Calculated properties

| compound | space group | system | functional | remark | surface energy γ [J/m^2] |
|---|---|---|---|---|---|
| (010) orthorhombic ZrSnSe<sub>4</sub> surface | Imm2, No. 44 | - | r2SCAN | - | 0.2 |
| (120) tetragonal Ti<sub>3</sub>Si surface | P4<sub>2</sub>/n, No. 86 | - | PBEsol | - | 2.1 |
| (010) orthorhombic CsTlTe<sub>5</sub> surface | Cmcm, No. 63 | - | r2SCAN+rVV10 | - | 0.2 |
| (10-11) rhombohedral Bi<sub>3</sub>In<sub>3</sub>Se<sub>8</sub> surface | R-3m, No. 166 | - | r2SCAN+rVV10 | - | 0.3 |
| RbAu3Cd5 | Cmcm | (100) surface | r2SCAN | - | 0.6 |
| Mn6CoOs | Cmmm | (131) surface | r2SCAN | - | 2.3 |
| (001) orthorhombic Zn<sub>3</sub>Ti<sub>2</sub>O<sub>7</sub> surface | Cmc2<sub>1</sub>, No. 36 | - | r2SCAN | may be polar | 2.3 |
| (010) monoclinic CaBe<sub>2</sub>Se<sub>3</sub> surface | Cc, No. 9 | - | r2SCAN | - | 0.4 |
| (010) monoclinic MoAl<sub>4</sub> surface | Cm, No. 8 | - | r2SCAN | - | 1.6 |
| (021) orthorhombic LaAg<sub>10</sub>Al<sub>2</sub> surface | Fmmm, No. 69 | - | r2SCAN | - | 1.0 |
| Sr2Ti2As2OF2 | I4/mmm | (105) surface | r2SCAN | may be polar | 1.1 |
| (211) aluminate sodalite Cd<sub>4</sub>Al<sub>6</sub>O<sub>12</sub>Te surface | - | - | r2SCAN | - | 1.3 |
| (111) orthorhombic TaNbB surface | Cmcm, No. 63 | - | r2SCAN+rVV10 | - | 3.3 |
| (11-22) hexagonal Ti<sub>10</sub>Sn<sub>3</sub>Sb<sub>3</sub> surface | P-62m, No. 189 | - | PBEsol | - | 1.5 |
| (0001) rhombohedral Ca<sub>3</sub>SnN<sub>3</sub> surface | R-3, No. 148 | - | r2SCAN | - | 0.9 |
| (0001) trigonal Sc<sub>4</sub>In<sub>2</sub>O<sub>9</sub> surface | P-3c1, No. 165 | - | r2SCAN | - | 1.5 |
| (11-20) hexagonal Sc<sub>2</sub>AlB<sub>2</sub> surface | P-6m2, No. 187 | - | r2SCAN | - | 1.6 |
| (001) tetragonal NdScSi surface | I4/mmm, No. 139 | - | r2SCAN | - | 0.8 |
| Sr2Pd3Bi5 | Cmc21 | (021) surface | r2SCAN+rVV10 | - | 0.7 |
| (210) orthorhombic AsHS<sub>2</sub> surface | Pna2<sub>1</sub>, No. 33 | - | r2SCAN | - | 0.1 |
| (230) orthorhombic Ag<sub>2</sub>HgGeSeS<sub>3</sub> surface | Pmn2<sub>1</sub>, No. 31 | - | r2SCAN | - | 0.2 |
| (10-14) calcite-type InBO<sub>3</sub> surface | - | - | r2SCAN | - | 0.9 |
| (001) tetragonal Ag<sub>2</sub>CdSiTe<sub>4</sub> surface | I-42m, No. 121 | - | r2SCAN+rVV10 | - | 0.3 |
| Hf3SiO8 | P-43m | (310) surface | r2SCAN | - | 1.6 |